bare Si(100), with buckled dimers (p(2×2)) versus methylated amorphous SiO2 (a model of SiOCH), with 2.8 Si-CH3 and 1.4 OH per nm², initial uptake of (tert-butyl)phosphine with no inhibitor, P_prec = 10 Pa; transition-state theory on optB88-vdW//r2SCAN+rVV10 (no better than guessing on published processes) (remark: r2SCAN+rVV10 missed its lab check on sticking probabilities; first steps on ideal surfaces, not a film's selectivity; one patch of a glass that a learned potential made; the limits are for a further step that takes 1 s or no time; the slab may have a lower form; this approach missed its lab check on selectivity; uptake on SiOCH may be too low; uptake on bare Si may be too low); lower-bound log10 uptake selectivity (rate on bare Si over rate on SiOCH) at 400 °C: 18.3; lower-bound log10 uptake selectivity (rate on bare Si over rate on SiOCH) at 500 °C: 15.1; lower-bound log10 uptake selectivity (rate on bare Si over rate on SiOCH) at 600 °C: 13.5; upper limit of log10 selectivity (ratio of uptake rates) for bare Si over SiOCH at 400 °C: 20.4; upper limit of log10 selectivity (ratio of uptake rates) for bare Si over SiOCH at 500 °C: 18.4; upper limit of log10 selectivity (ratio of uptake rates) for bare Si over SiOCH at 600 °C: 16.9